Within r²SCAN+rVV10, Ni(UO₂)₂(PO₄)₂·12H₂O in P-1 (remark: the magnetic order is undecided) is found to have a maximum local moment m_max of 1.70 Bohr magnetons and a saturation magnetisation μ_0M_s of 0.05 T. Within r²SCAN+U, MnO₁₆TeTi₆ in Cmm2 is found to have a maximum local moment m_max of 4.11 Bohr magnetons, a saturation magnetisation μ_0M_s of 0.00 T and a magnetic energy difference ΔE = E_other − E_FM (lowest-energy other order) of -4 meV per magnetic atom. Within r²SCAN+U, F₅NiRb₂ in P4/mmm is found to have a maximum local moment m_max of 0.91 Bohr magnetons, a saturation magnetisation μ_0M_s of 0.00 T and a magnetic energy difference ΔE = E_other − E_FM (lowest-energy other order) of -73.4 meV per magnetic atom. Sr2MnPdO5 in P4/mmm was studied in DFT-r2SCAN, where its maximum local moment m_max equals 2.39 Bohr magnetons, its saturation magnetisation μ_0M_s equals 0.00 T, its magnitude of the spin polarization at the Fermi level equals 0.0 % and its magnetic energy difference ΔE = E_other − E_FM (lowest-energy other order) equals -47 meV per magnetic atom. InVF6 in Imma was studied in r²SCAN+U, where its maximum local moment m_max equals 1.54 Bohr magnetons, its saturation magnetisation μ_0M_s equals 0.00 T and its magnetic energy difference ΔE = E_other − E_FM (lowest-energy other order) equals -3 meV per magnetic atom. Within DFT-PBE, MgHfCo4 in F-43m is found to have a maximum local moment m_max of 1.07 Bohr magnetons, a saturation magnetisation μ_0M_s of 0.54 T, a magnitude of the spin polarization at the Fermi level of 51 % and a magnetic energy difference ΔE = E_other − E_FM (lowest-energy other order) of 19 meV per magnetic atom. In experiments on Cu2Ge2Np (I4/mmm), the ordered moment is 1.2 μB (ThCr2Si2 type, for Np). Within DFT-r2SCAN, Cu₂Ge₂Np in I4/mmm is found to have a maximum local moment m_max of 3.76 Bohr magnetons, a saturation magnetisation μ_0M_s of 0.00 T, a magnitude of the spin polarization at the Fermi level of 0.0 % and a magnetic energy difference ΔE = E_other − E_FM (lowest-energy other order) of -149 meV per magnetic atom. Within DFT-r2SCAN, Al₄CoRe₄ in I4mm is found to have a maximum local moment m_max of 0.85 Bohr magnetons, a saturation magnetisation μ_0M_s of 0.06 T, a magnitude of the spin polarization at the Fermi level of 16 % and a magnetic energy difference ΔE = E_other − E_FM (lowest-energy other order) of 0.0 meV per magnetic atom.